Calculated properties

Compound; Space group; Case; Method; Remark; Result
Ag2CdSn (010); No. 11; 4.8 Å thick layer; PBE; doubtful; density of states within about 0.2 eV of the Fermi energy 0.420 states/eV per atom
MgSc2Al; -; slab model of the (110) surface, roughly 7 angstroms thick; PBE; doubtful: the cell isn't fully relaxed; density of states within about 0.2 eV of the Fermi energy 0.987 states/eV per atom
Hf2VSe6; No. 12; -; PBE+D3(BJ); -; "density of states within about 0.2 eV of the Fermi energy 0.484 states/eV per atom; spin polarisation near the Fermi level 76.22 %; largest atomic spin magnetic moment 1.220 μ_B"
Ta2Si (101); No. 140; 7.8 Å thick layer; PBEsol; -; density of states within about 0.2 eV of the Fermi energy 0.801 states/eV per atom